Within BEEF-vdW, the neutral Ni vacancy (V_Ni) in MgCoNi2C (space group P4/mmm, no. 123) (30-site supercell) is found to have a near-Fermi-level density of states (DOS, window half-width ≈ 0.4 eV) of 0.588 states/eV per atom. Ba4LaO5 (space group I4, no. 79) was studied in WC, where its near-Fermi-level density of states (DOS, window half-width ≈ 0.4 eV) equals 0.196 states/eV per atom. Within r2SCAN meta-GGA, a neutral C-on-Si antisite defect (C_Si) in Ge3SiC (space group C2/m, no. 12) (30-site supercell) is found to have a near-Fermi-level density of states (DOS, window half-width ≈ 0.4 eV) of 0.060 states/eV per atom. Mn replacing Cu (Mn_Cu) in Ti3Cu2O (space group P4_132, no. 213) (substitution level 1/8) was studied in AM05, where its near-Fermi-level density of states (DOS, window half-width ≈ 0.4 eV) equals 0.973 states/eV per atom, its DOS spin polarization near EF equals 0.42 %, its total magnetic moment per cell equals 1.306 Bohr magnetons and its maximum local spin moment equals 2.412 Bohr magnetons.